Calculated properties

Task: estimate the hybrid DFT (HSE06) result for Ag2HgGeO4 in Fmm2, orthorhombic.
Answer: calculated bandgap energy 0.87 eV

Q: What does DFT (r2SCAN) give for a sheet of NpI3?
A: The calculated bandgap energy is 1.18 eV.

Q: What does N12 give for MgZrO$_3$ in No. 167?
A: The calculated bandgap energy is 4.28 eV.

Q: What does HSE06+D3 give for NaHTe in No. 129?
A: The calculated bandgap energy is 2.90 eV.

Q: What does DFT (r2SCAN) give for PbTa6C3Ge4 in R3m?
A: The calculated bandgap energy is 0.00 eV.

Q: What does DFT (PBEsol) give for Na$_2$TlCl$_5$ in No. 107?
A: The calculated bandgap energy is 2.29 eV.

Task: estimate the hybrid DFT (HSE06) result for BaZrPbO$_5$ in No. 15 (+1% biaxial strain in the (100) plane).
Answer: calculated bandgap energy 2.67 eV

Q: What does HSE06+D3(BJ) give for LiCdI$_3$ in No. 12?
A: The calculated bandgap energy is 3.55 eV.

Q: What does HSE06@PBE give for PbSO$_3$ in No. 11 (+3.6% shear strain between [010] and [100])?
A: The calculated bandgap energy is 4.35 eV.

Q: What does r2SCAN+D3(BJ) give for CH$_6$N$_4$O$_4$ in No. 14 (at 8 GPa)?
A: The calculated bandgap energy is 2.00 eV.

Task: estimate the HISS result for MoNiAg2Al6 in Amm2 (at 9 GPa).
Answer: calculated bandgap energy 0.00 eV

Q: What does hybrid DFT (HSE06) give for V$_4$Pt in No. 69 (at 12 GPa)?
A: The calculated bandgap energy is 0.00 eV.

Q: What does HSE06+D3(BJ) give for SnTe2 in P63mc (-3% uniaxial strain along [0001])?
A: The calculated bandgap energy is 0.00 eV.

Q: What does B3LYP give for K$_2$CaPbBr$_6$ in No. 225?
A: The calculated bandgap energy is 4.99 eV.

Q: What does HSEsol give for AuCuO in P21/m (+1% biaxial strain in the (100) plane)?
A: The calculated bandgap energy is 1.46 eV.

Q: What does GW (G0W0@HSE06) give for GaBN$_2$ in No. 115?
A: The calculated bandgap energy is 4.82 eV.